hexagonal ordered Ba0.5Sr0.5Pt5 in #191 was studied in PBE, where its calculated E_g equals 0.00 eV.